Calculated properties

r²SCAN run on Al4AsSb3 (space group R3m) finished: minimum optical phonon frequency ω_min at the Γ point (imaginary modes negative) = 46.33 cm⁻¹
GGA-PBEsol run on GaAlTi10 (space group C2/m) finished: electronic density of states near the Fermi level (within about 0.4 eV) = 1.256 states/eV per atom, Voigt–Reuss–Hill shear modulus = 48.55 GPa, Hill-averaged Young's modulus = 128.3 GPa, frequency of the highest optical mode at Γ in the computed cell = 309.9 cm⁻¹, alloy formation enthalpy from the Cmmm parent compounds Ti5Al and Ti5Ga = 0.856 meV atom⁻¹, Poisson's ratio (Voigt–Reuss–Hill average) = 0.322
PET-OMAD-S (machine-learned potential) run on PdCs2Te2 (space group Immm) finished: Voigt–Reuss–Hill shear modulus = 7.41 GPa, Hill-averaged Young's modulus = 19.91 GPa, Poisson's ratio (Voigt–Reuss–Hill average) = 0.343, aggregate compressional wave velocity V_P = 2.353 km/s, polycrystalline transverse sound velocity = 1.149 km/s, elastic-constant Debye temperature T_D = 115.2 K
r²SCAN run on SrIn2I4 (space group C2/m), at 2 GPa (remark: without LO-TO splitting) finished: highest optical phonon frequency at Γ = 143 cm⁻¹
HSE03 run on PtIr (space group I41/amd) finished: computed band gap E_g = 0.00 eV
GGA-PBEsol run on Ca2SrTe3 (space group P-3m1) finished: B_0 = 39 GPa
MACE-MPA-0 (machine-learned potential) run on V2NbTaC2 (space group P3m1) finished: E_f = -0.51 eV/atom
rVV10 run on Cd2ZnMg3Cl6 (space group C2/m) (remark: doubtful: it includes the strain energy of another functional's geometry) finished: E_f = -1.39 eV/atom